Computed values

r2SCAN+rVV10 predicts that W2 supported on trimethylsilylated α-cristobalite SiO2(101) with OSiMe3 and OH surface densities of 2.4 and 2.4 nm⁻², respectively (lowest in energy among the heaped or upright isomers) (remark: may include a change of the surface itself; an atom lies within the surface) has a minimum W–W distance within the cluster of 2.11 Å, a minimum distance to surface O atoms of 2.26 Å, a total Bader charge of the cluster of 0.19 e, a m_s of the cluster (Hirshfeld, net) of 0.2 Bohr magnetons and an adhesion energy relative to the free cluster frozen in its supported geometry (positive = bound) of 1.32 eV.